When CH2CH2OH adsorbed on Ru(0001) precovered with 1.3 PhEt per nm² (1.59 nm² cell, PhEt: ethylbenzene) is calculated with rev-vdW-DF2, the shortest C–Ru bond length between adsorbate and surface is 2.17 Å, the shortest O–Ru bond length between adsorbate and surface is 2.26 Å, the longest C-H bond length in the adsorbate is 1.11 Å, the carbon–carbon bond length in the adsorbate is 1.51 Å, the C–O bond length in the adsorbate is 1.47 Å and the O–H bond length in the adsorbate is 0.98 Å.